Simulation summary

Sc3Te2Se (space group C2/m) by r²SCAN => net moment 0.0 μB per atom
orthorhombic K3SbSeS3 (space group Cmc21) by r²SCAN => energy of formation -1.1 eV per atom